Calculated properties

Within ωB97M-V/SMD//B3LYP-D4, the third intermediate in the aqueous cleavage of the Sn-O bond of Sn(CH3)(OH)2-OSn(OH)2CH3 (a cluster model of a tin-oxo resist) by two HF (3 further explicit waters, etchant at 1 mol/L, its parts already together, a path on which the metal first binds the new group; at this point: with the bond whole and a new group other than water on the metal) is found to have a Wiberg bond index (WBI) for the Sn-O bond to the departing group of 0.67, an IAO charge on the central Sn atom of 1.89 e and a net atomic charge of the leaving O from IAO population analysis of -1.04 e.

the first transition state in the aqueous cleavage of the Sn-O bond of Sn(OH)3-OIn(OH)2(H2O) (a cluster model of an oxide of In, Ga, Zn or Sn, such as IGZO or ITO) by HCl (3 further explicit waters, etchant at 1 mol/L, its parts already together, a path on which the metal first binds the new group; at this point: Sn-Cl forms) was studied in ωB97M-V/SMD//B3LYP-D4, where its Wiberg bond index (WBI) for the Sn-O bond to the departing group equals 0.41, its IAO charge on the central Sn atom equals 1.93 e, its net atomic charge of the leaving O from IAO population analysis equals -0.87 e and its Sn-Cl WBO (bond being formed) equals 0.14.

the third transition state in the aqueous cleavage of the Sn-O bond of Sn(OH)3-OZn(OH)(H2O)2 (a cluster model of an oxide of In, Ga, Zn or Sn, such as IGZO or ITO) by H3PO4 (3 further explicit waters, etchant at 1 mol/L, a path on which the metal first binds the new group; at this point: Sn-O breaks) was studied in ωB97M-V/SMD//B3LYP-D4, where its Wiberg bond index (WBI) for the Sn-O bond to the departing group equals 0.05, its IAO charge on the central Sn atom equals 1.96 e and its net atomic charge of the leaving O from IAO population analysis equals -0.86 e.

the first intermediate in the aqueous cleavage of the Sn-O bond of Sn(OH)3-OZn(OH)(H2O)2 (a cluster model of an oxide of In, Ga, Zn or Sn, such as IGZO or ITO) by HF2⁻ (3 further explicit waters, etchant at 1 mol/L, a path on which the metal first binds the new group; at this point: with the bond whole and a new group other than water on the metal) was studied in ωB97M-V/SMD//B3LYP-D4, where its Wiberg bond index (WBI) for the Sn-O bond to the departing group equals 0.39, its IAO charge on the central Sn atom equals 1.96 e, its net atomic charge of the leaving O from IAO population analysis equals -0.97 e and its WBI of the newly formed Sn–F bond equals 0.43.

the transition state in the aqueous cleavage of the Sn-O bond of Sn(OH)3-OSn(OH)3 (a cluster model of SnO2) by OH⁻ (6 further explicit waters, etchant at 1 mol/L, hydrolysis; at this point: Sn-O breaks) was studied in ωB97M-V/SMD//B3LYP-D4, where its Wiberg bond index (WBI) for the Sn-O bond to the departing group equals 0.05, its IAO charge on the central Sn atom equals 1.95 e and its net atomic charge of the leaving O from IAO population analysis equals -0.90 e.

the second transition state in the aqueous cleavage of the Sn-O bond of Sn(OH)3-OIn(OH)2(H2O) (a cluster model of an oxide of In, Ga, Zn or Sn, such as IGZO or ITO) by H2O2 (keeping its O-O bond) (3 further explicit waters, etchant at 1 mol/L, a path on which the metal first binds the new group; at this point: H transfer) was studied in ωB97M-V/SMD//B3LYP-D4, where its Wiberg bond index (WBI) for the Sn-O bond to the departing group equals 0.40, its IAO charge on the central Sn atom equals 1.94 e and its net atomic charge of the leaving O from IAO population analysis equals -0.87 e.

the second intermediate in the aqueous cleavage of the Sn-O bond of Sn(OH)3-OSn(OH)3 (a cluster model of SnO2) by oxalic acid (3 further explicit waters, etchant at 1 mol/L, a path on which the metal first binds the new group; at this point: with the bond whole and a new group other than water on the metal) was studied in ωB97M-V/SMD//B3LYP-D4, where its Wiberg bond index (WBI) for the Sn-O bond to the departing group equals 0.44, its IAO charge on the central Sn atom equals 1.98 e and its net atomic charge of the leaving O from IAO population analysis equals -0.86 e.

the first transition state in the aqueous cleavage of the Sn-O bond of Sn(CH3)(OH)2-OSn(OH)2CH3 (a cluster model of a tin-oxo resist) by HCl (3 further explicit waters, etchant at 1 mol/L, its parts already together, a path on which the metal first binds the new group; at this point: Sn-Cl forms and H transfer) was studied in ωB97M-V/SMD//B3LYP-D4, where its Wiberg bond index (WBI) for the Sn-O bond to the departing group equals 0.62, its IAO charge on the central Sn atom equals 1.83 e, its net atomic charge of the leaving O from IAO population analysis equals -0.98 e and its Sn-Cl WBO (bond being formed) equals 0.12.

Within ωB97M-V/SMD//B3LYP-D4, the second transition state in the aqueous cleavage of the Sn-O bond of Sn(OH)3-OGa(OH)2(H2O) (a cluster model of an oxide of In, Ga, Zn or Sn, such as IGZO or ITO) by HF2⁻ (3 further explicit waters, etchant at 1 mol/L, a path on which the metal first binds the new group; at this point: Sn-O breaks) is found to have a Wiberg bond index (WBI) for the Sn-O bond to the departing group of 0.06, an IAO charge on the central Sn atom of 2.00 e and a net atomic charge of the leaving O from IAO population analysis of -0.90 e.

the second intermediate in the aqueous cleavage of the Sn-O bond of Sn(OH)3-OSn(OH)3 (a cluster model of SnO2) by HO2⁻ (keeping its O-O bond) (3 further explicit waters, etchant at 1 mol/L, a path on which the metal first binds the new group; at this point: with the bond whole and a new group other than water on the metal) was studied in ωB97M-V/SMD//B3LYP-D4, where its Wiberg bond index (WBI) for the Sn-O bond to the departing group equals 0.48, its IAO charge on the central Sn atom equals 1.97 e and its net atomic charge of the leaving O from IAO population analysis equals -0.85 e.

the second intermediate in the aqueous cleavage of the Sn-O bond of Sn(OH)3-OZn(OH)(H2O)2 (a cluster model of an oxide of In, Ga, Zn or Sn, such as IGZO or ITO) by HF2⁻ (3 further explicit waters, etchant at 1 mol/L, a path on which the metal first binds the new group; at this point: with the bond whole and a new group other than water on the metal) was studied in ωB97M-V/SMD//B3LYP-D4, where its Wiberg bond index (WBI) for the Sn-O bond to the departing group equals 0.20, its IAO charge on the central Sn atom equals 1.97 e, its net atomic charge of the leaving O from IAO population analysis equals -0.78 e and its WBI of the newly formed Sn–F bond equals 0.41.

Within ωB97M-V/SMD//B3LYP-D4, the first transition state in the aqueous cleavage of the Sn-O bond of Sn(OH)3-OSi(OH)3 (a cluster model of a silicate of Sn) by HF2⁻ (3 further explicit waters, etchant at 1 mol/L, a path on which the metal first binds the new group; at this point: Sn-F forms) is found to have a Wiberg bond index (WBI) for the Sn-O bond to the departing group of 0.61, an IAO charge on the central Sn atom of 1.99 e, a net atomic charge of the leaving O from IAO population analysis of -1.03 e and a Sn-F WBO (bond being formed) of 0.06.